Calculated properties

bare W(100), one impact of a neutral 25 eV He atom, incident along the normal, on a line that passes 0.55 Å from W at the top and 1.49 Å from W 1.5 Å below the top, slab at 0 K, at the moment of the greatest force on the projectile | PBEsol on r2SCAN geometries (remark: not checked against measurements; one trajectory, not a mean) | potential energy V (zero for the slab at rest with the projectile far away): 18.07 eV
bare Mo(110) slab, one impact of a neutral 25 eV H atom, incidence along the surface normal, lateral distance 0.87 Å to an Mo at the top and 0.84 Å to an Mo 2.1 Å below the top, slab temperature 0 K, at peak projectile force | r2SCAN+rVV10 on r2SCAN geometries (remark: not checked against measurements; one trajectory, not a mean; leaves out the loss to the electrons, which may be larger) | potential energy V (zero for the slab at rest with the projectile far away): 22.10 eV
initially bare TiN(100), after 11.2 exchanges per nm² of N for 2 O, one impact of a neutral 25 eV Ar atom, incident along the normal, aimed at a point 0.1 Å from the highest Ti atom, on a line that passes 0.10 Å from Ti at the top and 1.69 Å from O 0.4 Å above the top, slab at 0 K, at the moment of the greatest force on the projectile | RPBE on r2SCAN geometries (remark: not checked against measurements; one trajectory, not a mean) | potential energy V (zero for the slab at rest with the projectile far away): 16.42 eV
single-layer MoS2, one impact of a neutral 25 eV C atom, θ = 0°, trajectory passing 1.44 Å from one outermost S and 1.89 Å from a second outermost S, substrate at 0 K, snapshot at the projectile's peak force | r2SCAN+rVV10 on r2SCAN geometries (remark: not checked against measurements; one trajectory, not a mean) | potential energy V (zero for the slab at rest with the projectile far away): 1.73 eV
fully H-passivated, Si-terminated 4H-SiC(0001), one H per top Si, one impact of a neutral 25 eV Ar atom, polar angle 0°, aim 0.1 Å from highest Si, trajectory clearing H at 1.5 Å above the top by 0.10 Å and Si at the top by 0.10 Å, T_slab = 0 K, at F_max on the projectile | r2SCAN+rVV10 on r2SCAN geometries (remark: not checked against measurements; one trajectory, not a mean) | potential energy V (zero for the slab at rest with the projectile far away): 7.95 eV
F-bearing amorphous SiO2, rearranged, one impact of a neutral 5 eV Cl atom, incidence along the surface normal, lateral distance 0.56 Å to the F atom 1.4 Å below the top and 0.92 Å to the Si atom 2.3 Å below the top, slab temperature 0 K, at peak projectile force | r²SCAN (remark: not checked against measurements; one trajectory, not a mean; a learned potential made the glass) | potential energy V (zero for the slab at rest with the projectile far away): 2.13 eV
(100)-oriented Si slab with a 2×1 reconstruction and every dimer atom singly terminated by F, one impact of a neutral 25 eV H atom, polar angle 0°, aim 0.1 Å from highest Si, trajectory clearing F at 1.5 Å above the top by 0.59 Å and Si at the top by 0.10 Å, T_slab = 0 K, at F_max on the projectile | RPBE on r2SCAN geometries (remark: not checked against measurements; the pseudopotentials make the closest collision's repulsion too low; one trajectory, not a mean) | potential energy V (zero for the slab at rest with the projectile far away): 18.84 eV
bare Ru(0001) slab, one impact of a neutral 25 eV Kr atom, incidence along the surface normal, lateral distance 0.77 Å to an Ru at the top and 1.30 Å to an Ru 2.0 Å below the top, slab temperature 0 K, at peak projectile force | r2SCAN+rVV10 on r2SCAN geometries (remark: not checked against measurements; one trajectory, not a mean) | potential energy V (zero for the slab at rest with the projectile far away): 12.62 eV
bare MgO(100), one impact of a neutral 5 eV H atom, incident along the normal, on a line that passes 1.09 Å from O at the top and 1.11 Å from Mg at the top, slab at 0 K, at the moment of the greatest force on the projectile | r2SCAN+rVV10 on r2SCAN geometries (remark: not checked against measurements; one trajectory, not a mean) | potential energy V (zero for the slab at rest with the projectile far away): 3.12 eV
Cl:Si0.5Ge0.5(100)-2×1 with one terminal Cl on each of the two atoms of every dimer, one impact of a neutral 50 eV Ar atom, polar angle 0°, aim 0.1 Å from highest Si, trajectory clearing Cl at 1.9 Å above the top by 0.64 Å and Si at the top by 0.10 Å, T_slab = 0 K, at F_max on the projectile | r²SCAN (remark: not checked against measurements; one trajectory, not a mean) | potential energy V (zero for the slab at rest with the projectile far away): 20.65 eV
free monolayer of h-BN, one impact of a neutral 35 eV Ar atom, incident along the normal, aimed at a point 0.1 Å from the highest B atom, on a line that passes 0.10 Å from B at the top and 1.38 Å from N at the top, slab at 0 K, at the moment of the greatest force on the projectile | r²SCAN (remark: not checked against measurements; one trajectory, not a mean) | potential energy V (zero for the slab at rest with the projectile far away): 17.39 eV
initially bare monoclinic HfO2(-111), after adding 10.7 HCl per nm², one impact of a neutral 25 eV Ar atom, incidence along the surface normal, lateral distance 1.65 Å to the Cl atom 1.4 Å below the top and 0.67 Å to the H atom 4.0 Å below the top, slab temperature 0 K, at peak projectile force | PBEsol on r2SCAN geometries (remark: not checked against measurements; one trajectory, not a mean) | potential energy V (zero for the slab at rest with the projectile far away): 9.01 eV
bare Cu(111) slab, one impact of a neutral 50 eV Ar atom, θi = 55° from the normal, impact parameters b1 = 1.26 Å and b2 = 0.38 Å (both top-layer Cu), Ts = 0 K, at F_max on the projectile | RPBE on r2SCAN geometries (remark: not checked against measurements; one trajectory, not a mean) | potential energy V (zero for the slab at rest with the projectile far away): 14.24 eV
rearranged form of bare β-Si3N4(0001), one impact of a neutral 15 eV Ar atom, incident along the normal, aimed at a point 0.1 Å from the highest atom, which is N, on a line that passes 0.10 Å from N at the top and 1.47 Å from Si 0.6 Å below the top, slab at 0 K, at the moment of the greatest force on the projectile | r²SCAN (remark: not checked against measurements; one trajectory, not a mean) | potential energy V (zero for the slab at rest with the projectile far away): 5.98 eV
F-bearing amorphous Al2O3, rearranged, one impact of a neutral 35 eV Ar atom, impinging along the normal 0.1 Å from the top atom (F), path 0.07 Å from F raised 1.3 Å above the top and 0.98 Å from Al at the top, 0 K substrate, snapshot at maximum force on the projectile | r²SCAN (remark: not checked against measurements; one trajectory, not a mean; a learned potential made the glass) | potential energy V (zero for the slab at rest with the projectile far away): 13.88 eV
free sheet of graphene, one impact of a neutral 25 eV Kr atom, incident along the normal, aimed at a point 0.1 Å from the highest C atom, on a line that passes 0.10 Å from C at the top and 1.36 Å from C at the top, slab at 0 K, at the moment of the greatest force on the projectile | r2SCAN+rVV10 on r2SCAN geometries (remark: not checked against measurements; one trajectory, not a mean) | potential energy V (zero for the slab at rest with the projectile far away): 10.10 eV
(100)-oriented Ge slab with a 2×1 reconstruction and every dimer atom singly terminated by Cl, one impact of a neutral 25 eV Ar atom, incident along the surface normal, on a trajectory passing 0.71 Å from the Ge atom 2.6 Å below the top and 1.29 Å from the Ge atom 4.0 Å below the top, substrate at 0 K, at the moment of maximum force on the projectile | r²SCAN (remark: not checked against measurements; one trajectory, not a mean) | potential energy V (zero for the slab at rest with the projectile far away): 17.67 eV
single-layer WS2, one impact of a neutral 5 eV Cl atom, normal incidence, impact parameter 0.49 Å to a topmost S and 1.42 Å to W at 1.6 Å below the top, T = 0 K, at maximum force on the projectile | r²SCAN (remark: not checked against measurements; one trajectory, not a mean) | potential energy V (zero for the slab at rest with the projectile far away): 2.41 eV